Simulation summary

Formula  Symmetry  Theory  Energy of mixing from InGa2Se3 and InAl2Se3 in the C2/m structure [meV/atom]
In<sub>2</sub>AlGa<sub>3</sub>Se<sub>6</sub>  No. 8  HSE06+D3  -3.367